Computed values

As measured, Cu2HgGeS4 (high-temperature orthorhombic, Pmn21) at ambient pressure has a band gap of 1.6 eV. According to HSE06, wurtzstannite Cu$_2$HgGeS$_4$ (under 8 GPa pressure) has a calculated minimum direct band gap of 1.581 eV.

According to PBEsol+D3, BaAl$_4$ intermetallic in I4/mmm (+1.5% (001) biaxial strain) has a density of electronic states g(E) within roughly 0.2 eV on either side of the Fermi level of 0.295 states/eV per atom, a strain-induced change in total energy of 3.191 meV/atom and a ⟨σ$_∥$⟩ (tension positive) of 1.414 GPa.